## diffusion of the pair of substitutional Ru and a vacancy on Al sites along the Σ3 (112)[1-10] symmetric tilt grain boundary in CsCl-type RhAl
r2SCAN results
remark: not checked against measurements; the defect's lowest form includes an antisite, and might come apart; not relaxed in its magnetic state
E_seg relative to the same defect in bulk RhAl (negative = bound): -0.97 eV